Calculated properties

[DFT (r2SCAN)] monoclinic La6Ir3Se (space group P21/m): La 5d PDOS at EF (states/eV/La atom) = 0.67, La 4f PDOS at EF (states/eV/La atom) = 0.064, Ir 5d PDOS at EF (states/eV/Ir atom) = 0.093, Se 4p PDOS at EF (states/eV/Se atom) = 0.071
[DFT (r2SCAN)] GdZn3N3 (space group P63/mmc): volume = 12.5 A^3/atom